DFT results

When the band of the Si-O stretch of OH bonded to Si (2 modes per cell) at the reacting site before the step O-H* + Hf(NEtMe)4 → O-Hf(NEtMe)3* + HNEtMe on Si(100)-(2×1), with one OH and one H on each dimer, and every OH on the same side of the row (1.2 nm² cell) is calculated with r2SCAN+rVV10, the harmonic wavenumber of the band's lowest mode is 802 cm-1 and the harmonic wavenumber of the band's highest mode is 817 cm-1.
When the band of the antisymmetric C-H stretch of CH3 bonded to C (2 modes per cell) at the reacting site after the step O-H* + Si(nPr)Cl3 → O-Si(nPr)Cl2* + HCl on a-SiO2 surface at a coverage of 4.1 OH/nm² (1.5 nm² cell) is calculated with r2SCAN+rVV10 (remark: such values missed their lab check in r2SCAN+rVV10; one small patch, and a learned potential made the glass; the product may have lower forms), the harmonic wavenumber of the band's lowest mode is 3095 cm-1 and the harmonic wavenumber of the band's highest mode is 3103 cm-1.
We ran r2SCAN+rVV10 on the band of the bend of OH bonded to two Al (the 2nd highest in wavenumber of 3 such; 2 modes per cell) at the reacting site before the step O-H* + HfI4 → O-HfI3* + HI on hydroxylated α-Al2O3(0001), with 15.3 bridging OH per nm² (1.4 nm² cell) (remark: such values missed their lab check in r2SCAN+rVV10; less sure, as it couples to atoms that were held) and found that its harmonic wavenumber of the band's lowest mode is 804 cm-1 and its harmonic wavenumber of the band's highest mode is 811 cm-1.
We ran r2SCAN+rVV10 on the band of the Si-N stretch of NH2 bonded to Si (mixed with the motion of the slab's own bonds; 3 modes per cell) at the reacting site after the step N-H* + MoF6 → N-MoF5* + HF on β-Si3N4(0001) with 6.0 NH2 and 6.0 NH per nm² (1.5 nm² cell) (remark: such values missed their lab check in r2SCAN+rVV10; the product may have lower forms) and found that its harmonic wavenumber of the band's lowest mode is 850 cm-1, its harmonic wavenumber of the band's highest mode is 874 cm-1, its harmonic wavenumber (as seen by a field normal to the surface) is 871 cm-1 and its harmonic wavenumber (as seen by a field parallel to the surface) is 859 cm-1.
We ran r2SCAN+rVV10 on the band of the antisymmetric Ru-O stretch of O bonded to three Ru (2 modes per cell) at the reacting site after the step MoO2Cl2 → MoOCl2* + O* on bare Ru(0001) (1.0 nm² cell) (remark: such values missed their lab check in r2SCAN+rVV10; the product may have lower forms) and found that its harmonic wavenumber of the band's lowest mode is 433 cm-1 and its harmonic wavenumber of the band's highest mode is 441 cm-1.
When the band of the bend of NH bonded to three Al (10 modes per cell) on AlN(10-10) with 1 ML OH atop surface Al and 1 ML H atop surface N (one per site) (0.9 nm² cell) is calculated with r2SCAN+rVV10, the harmonic wavenumber of the band's lowest mode is 934 cm-1 and the harmonic wavenumber of the band's highest mode is 1027 cm-1.
We ran r2SCAN+rVV10 on the band of the bend of SiH bonded to Ge and two Si (2 modes per cell) at the reacting site after the step SiH4(g) → SiH3* + H* (at the two atoms of one dimer (bare Si and bare Si)) on clean Si0.75Ge0.25(001)-2×1 (2.4 nm² cell) (remark: the product may have lower forms) and found that its harmonic wavenumber of the band's lowest mode is 609 cm-1 and its harmonic wavenumber of the band's highest mode is 621 cm-1.
When the band of the O-H stretch of OH bonded to two Hf (the 2nd highest in wavenumber of 3 such; 2 modes per cell) on a-HfO2 surface at a coverage of 6.7 OH/nm² (1.2 nm² cell) is calculated with r2SCAN+rVV10 (remark: such values missed their lab check in r2SCAN+rVV10; one small patch, and a learned potential made the glass), the harmonic wavenumber of the band's lowest mode is 3808 cm-1 and the harmonic wavenumber of the band's highest mode is 3816 cm-1.
When the band of the umbrella of CH3 bonded to Si (3 modes per cell) at the reacting site after the step O-H* + SiMe3(NMe2) → O-SiMe3* + HNMe2 on Ge(100)-(2×1), with one OH and one H on each dimer, and every OH on the same side of the row (1.3 nm² cell) is calculated with r2SCAN+rVV10 (remark: the product may have lower forms), the harmonic wavenumber of the band's lowest mode is 1262 cm-1 and the harmonic wavenumber of the band's highest mode is 1269 cm-1.
We ran r2SCAN+rVV10 on the band of the antisymmetric C-H stretch of CH3 bonded to Si (6 modes per cell) at the reacting site after the step O-H* + SiMe3(NMe2) → O-SiMe3* + HNMe2 on 4H-SiC(0001) surface with each topmost Si atom terminated by one OH group (1.0 nm² cell) (remark: an idealized termination; the product may have lower forms) and found that its harmonic wavenumber of the band's lowest mode is 3085 cm-1, its harmonic wavenumber of the band's highest mode is 3144 cm-1, its harmonic wavenumber (as seen by a field normal to the surface) is 3095 cm-1 and its harmonic wavenumber (as seen by a field parallel to the surface) is 3105 cm-1.
We ran r2SCAN+rVV10 on the band of the bend of NH bonded to three Ga (2 modes per cell) at the reacting site after the step H2O(g) → OH* + H* (at two bonded surface atoms (bare Ga and bare N)) on clean GaN(10-10) (1.3 nm² cell) (remark: the product may have lower forms) and found that its harmonic wavenumber of the band's lowest mode is 934 cm-1, its harmonic wavenumber of the band's highest mode is 948 cm-1, its harmonic wavenumber (as seen by a field normal to the surface) is 948 cm-1 and its harmonic wavenumber (as seen by a field parallel to the surface) is 940 cm-1.